Simulation summary

PtSnWSe6 in P3m1 / rev-vdW-DF2 / atomic volume: 22.9 A^3/atom